First-principles data

At the r²SCAN+rVV10 shifted to the HSE06 gap level, C24H8 [Cmc2_1] shows a calculated onset–gap separation (E_onset − E_gap) of 0.09 eV, a direct absorption edge (α = 10 μm⁻¹) of 2.35 eV, a direct absorption coefficient at 589 nm of 0.13 per μm and an ideal PCE at 0.5 μm absorber thickness (direct transitions only) of 18.1 %. According to r²SCAN+rVV10 shifted to the HSE06 gap, C40H24S2 [P-1] has a calculated onset–gap separation (E_onset − E_gap) of 0.00 eV, a direct absorption edge (α = 10 μm⁻¹) of 1.28 eV and an ideal PCE at 0.5 μm absorber thickness (direct transitions only) of 29.8 %.